First-principles data

1. thallium cerium selenide TlCeSe2 (#166): r2SCAN+rVV10 mean electron effective mass 10.00 m_e
2. Ti2Pr2O5S2 (#139): r2SCAN shear modulus 59.4 GPa, Young's modulus 155 GPa, Poisson ratio 0.31, density 4.95 g/cm³, hydrostatic bulk modulus 130 GPa, universal anisotropy index 1.0
3. Hf6FeIn2 intermetallic (#189): r2SCAN states at the Fermi level 0.85 per eV per atom
4. Ti4C2As (#63): r2SCAN bulk modulus 189 GPa